Crystal, Space group, System, Method, Result
Hg5S3Se2, I-4m2, keeping the Cd5S3Se2 lattice, DFT (PBEsol), ⟨dNN⟩ 2.557 Å; mean bond length between the Hg site and its 4 nearest neighbours 2.567 Å
W2SeTe3, -, sheet, DFT (PBE), ⟨dNN⟩ 2.647 Å; thickness d from the bottommost to the topmost atom 3.711 Å; a-axis length 3.497 Å; b lattice parameter 6.050 Å; mean bond length between the W site and its 6 nearest neighbours 2.694 Å